Calculated properties

When CH3C(O)CHC(O)CHO(ads) → CH3C(O)CHC(O)CO(ads) + H(ads) on the Cu(111) surface is calculated with harmonic transition-state theory on r²SCAN+rVV10//rev-vdW-DF2 (remark: the same calculation in rev-vdW-DF2 missed its lab check on barriers), the lg(k_fwd/s⁻¹) at 200 °C is 4.6, the lg(k_fwd/s⁻¹) at 300 °C is 6.3, the lg(k_fwd/s⁻¹) at 400 °C is 7.5 and the log10 of the reverse rate constant in s⁻¹ at 300 °C, per site at unit coverages is 9.0.

When H loss from cyclo[CCHCHCHCHCH]* to the surface, giving cyclo[CCCHCHCHCH]* + H*, on Rh(211) is calculated with harmonic transition-state theory on rev-vdW-DF2 (remark: this method missed its lab check on barriers), the lg(k_fwd/s⁻¹) at 200 °C is 6.4, the lg(k_fwd/s⁻¹) at 300 °C is 7.6, the lg(k_fwd/s⁻¹) at 400 °C is 8.4 and the log10 of the reverse rate constant in s⁻¹ at 300 °C, per site at unit coverages is 7.6.

We ran harmonic transition-state theory on optB88-vdW//rev-vdW-DF2 on cyclo[C(CH3)(SiH)CHCHCHCH]* → MeCp* + SiH* on Si-terminated PtSi(011) (b < a < c) (remark: the same calculation in rev-vdW-DF2 missed its lab check on barriers) and found that its lg(k_fwd/s⁻¹) at 200 °C is 7.8, its lg(k_fwd/s⁻¹) at 300 °C is 8.8, its lg(k_fwd/s⁻¹) at 400 °C is 9.5 and its log10 of the reverse rate constant in s⁻¹ at 300 °C, per site at unit coverages is 8.9.

We ran harmonic transition-state theory on rev-vdW-DF2 on the reaction Ru(C2H5)* → Ru* + C2H5* on Ru(0001) (remark: this method missed its lab check on barriers) and found that its lg(k_fwd/s⁻¹) at 200 °C is 6.9, its lg(k_fwd/s⁻¹) at 300 °C is 7.8, its lg(k_fwd/s⁻¹) at 400 °C is 8.4 and its log10 of the reverse rate constant in s⁻¹ at 300 °C, per site at unit coverages is 8.9.